crystal; symmetry; functional; result
Ti6Mn5Pt; Immm; DFT-r2SCAN; "states at Fermi level with spin-orbit coupling 0.59 per eV per atom; cohesive energy with spin-orbit coupling 4.41 eV/atom"
Hf3VSe8; R-3m, rhombohedral; r2SCAN+rVV10; states at Fermi level with spin-orbit coupling 0.27 per eV per atom